DFT results

Q: What does r2SCAN meta-GGA give for selenium incorporated on the nitrogen sublattice (site 2 of 4) in HfTi$_4$CN$_4$ [R3m] (doped with 8.33% selenium)?
A: The density of electronic states g(E) within roughly 0.4 eV on either side of the Fermi level is 0.390 states/eV per atom.